We ran transition-state theory on ωB97M-V//r²SCAN+rVV10 with a CCSD(T) cluster correction on the etch step (*O)SiF3 + HF(g) → *OH + SiF4(g) (HF breaking the last Si-O back bond; once the site has reacted with 2 HF) on α-cristobalite SiO2(101) with a single-silanol density of 4.9 × 10^14 cm⁻² (A = 1.63 nm² per surface cell) (remark: r2SCAN+rVV10 missed its lab check on barriers) and found that its log10 of the reaction rate per free site (s⁻¹) from the gas at 1 Torr and 25 °C is -11.6, its log10 of the reaction rate per free site (s⁻¹) from the gas at 1 Torr and 250 °C is -5.8, its log10 of the reaction rate per free site (s⁻¹) from the gas at 1 Torr and 600 °C is -2.6, its log10 k_ads→TS (s⁻¹) at 25 °C, adsorbed state as reactant is -10.6, its log10 k_ads→TS (s⁻¹) at 250 °C, adsorbed state as reactant is -0.8 and its log10 k_ads→TS (s⁻¹) at 600 °C, adsorbed state as reactant is 4.5.
We ran transition-state theory on RPBE//r²SCAN+rVV10 on the etch step Cl2(g) → Cl (held as an anion, near the surface but with no covalent bond to it) + Cl (on its neighbour Si and a further Si), with the surface's Si-Si parted (the first reaction of Cl2 near the Si-Si back bond of (*Si)3SiCl) on Si(111) with a full layer of Cl, one on each top Si atom (A = 1.15 nm² per surface cell) (remark: r2SCAN+rVV10 missed its lab check on barriers; another bond may react more easily) and found that its log10 of the reaction rate per free site (s⁻¹) from the gas at 1 Torr and 25 °C is -39.0, its log10 of the reaction rate per free site (s⁻¹) from the gas at 1 Torr and 250 °C is -21.1 and its log10 of the reaction rate per free site (s⁻¹) from the gas at 1 Torr and 600 °C is -11.5.